| Formula | Symmetry | System | Theory | Remark | Result |
|---|---|---|---|---|---|
| monoclinic O2Zr | - | complex formed by interstitial O and Ge incorporated on the Zr sublattice, charge +1, spin 1/2, about C1 symmetry, nucleus: Ge with 6 O at 1.84 to 1.97 Å, part of the defect, 2.69 Å from the atom with the most spin | PBEsol on HSE06 geometries | - | quadrupole coupling eQVzz/h of ⁷³Ge -11.2 MHz; net spin on the atom (in its Voronoi cell) -0.004 electrons |
| bare Co(0001) surface | - | Cl atom (bonded to 3 Co of the surface; one of 2 alike) of reacted AlMeCl2 (split into CH3Al (on Co) and 2 × Cl (on Co)), adsorbed at a surface density of 1.19 × 10¹⁴ per cm² | PBEsol ΔSCF on r²SCAN+rVV10 geometries | its lab check passed, but had no case like this; other products may be lower | core-level Cl 2p3/2 binding energy (from the Fermi level, calibrated to one measured line) 198.77 eV |
| a-Al2O3 on a-InGaZn4O7 | - | In atom (bonded to 5 O at 2.05 to 2.15 Å; 2.3 Å from the defect's centre; 2.1 Å into the amorphous InGaZn4O7 from the interface) at an O vacancy (charge +2; 1.4 Å into the amorphous InGaZn4O7 from the interface) in a stack | HSE06 ΔSCF | atoms' shifts narrowly missed their lab check; one small model of the interface | core-level In 3d binding-energy shift (relative to the mean line inside the amorphous InGaZn4O7 without the defect) 0.42 eV |
| a-Al2O3 (7.2 OH/nm²) | - | C atom (bonded to 2 C and Si) of intact adsorbed SiPh(OMe)3, adsorbed at a surface density of 0.45 × 10¹⁴ per cm² | r²SCAN ΔSCF on r²SCAN+rVV10 geometries | its lab check passed, but had no case like this; one small patch, and a learned potential made the glass; the surface is metastable, as it has a lower form | core-level C 1s binding energy (from the vacuum level of the adsorbate-free surface, calibrated to one measured line) 289.79 eV |
| amorphous In-Ga-O with In:Ga = 1:1 | - | O atom (bonded to 3 Ga; 3.20 Å from the defect) at an O vacancy holding one H (charge -1; as H on metal; the missing O was bonded to 2 In and 1 Ga; nearest metals Ga at 1.5 Å, In at 1.8 Å, In at 2.3 Å, Ga at 3.0 Å and Ga at 3.3 Å) | r²SCAN | such values missed their lab check; a learned potential made the glass; it may ionize in a larger cell; metals trap two of the electrons, and in HSE06 such forms are almost never as stable as charge +1 | quadrupole coupling C_Q of ¹⁷O 5.06 MHz; field-gradient asymmetry η 0.52 |
| zircon-type HfO4Si | - | complex formed by a Si-on-Hf antisite defect and La incorporated on the Hf sublattice, ground-state configuration in each charge state | HSE | not checked against measurements | relaxation volume (charge -1, Fermi level at the valence band top) 9.0 Å³; relaxation volume (charge -1, Fermi level at the conduction band bottom) 5.0 Å³; slope of the formation energy with tensile biaxial strain in the (001) plane (charge -1, Fermi level at the valence band top) -185 meV/%; slope of the formation energy with tensile strain under uniaxial stress along [100] (charge -1, Fermi level at the valence band top, minimum over orientations) -203 meV/%; slope of the formation energy with tensile strain under uniaxial stress along [100] (charge -1, Fermi level at the valence band top, maximum over orientations) 27 meV/% |
| monoclinic HfO2 | P21/c | Tc on Hf's site, charge -2, spin 1/2, about C1 symmetry, nucleus: Hf with 7 O at 2.03 to 2.27 Å, 3.13 Å from the atom with the most spin | HSE | hardly checked against measurements for such a metal; the isotropic part lacks core polarization | isotropic ¹⁷⁷Hf hyperfine coupling a 10.6 MHz; axial ¹⁷⁷Hf hyperfine coupling b (A∥ = a + 2b) -0.18 MHz |
| c-In2O3 | - | complex formed by Zr incorporated on the In sublattice and Mg incorporated on the In sublattice, charge +1, spin 1/2, on the In site with 6 O at a mean 2.18 Å and the In site with 6 O at a mean 2.19 Å, about C1 symmetry, nucleus: Mg with 6 O at 2.12 to 2.20 Å, part of the defect, 2.19 Å from the atom with the most spin | HSE | the isotropic part lacks core polarization | isotropic ²⁵Mg hyperfine coupling a 2.00 MHz; axial ²⁵Mg hyperfine coupling b (A∥ = a + 2b) -0.22 MHz |